Calculated properties

crystal; space group; functional; mean density of states in a window of roughly ±0.2 eV centred on E_F [states/eV per atom]; spin polarization near the Fermi level [%]; largest local magnetic moment (spin contribution) [μB]
Hf5MnCo4; P4/mmm; DFT-PBEsol; 0.773; -5.84; 0.817